First-principles data

crystal & space group & system & method & principal ¹³C hyperfine value (smallest in size) [MHz] & principal ¹³C hyperfine value (middle in size) [MHz] & principal ¹³C hyperfine value (largest in size) [MHz] & core-polarization part of the isotropic ¹³C hyperfine coupling [MHz] \\
\hline
4H-SiC & P6$_3$mc & complex formed by a carbon-on-silicon antisite defect and interstitial carbon ($\mathrm{C_{Si}}$–$\mathrm{C_{i}}$), 4H polytype, charge +1, spin 1/2, on the quasi-cubic site of Si, about Cs symmetry, nucleus: C with 4 Si at 1.88 to 1.89 Å, 4.24 Å from the atom with the most spin, mean of 2 alike & hybrid DFT (HSE06) & 9.06 & 9.07 & 13.2 & -1.14 \\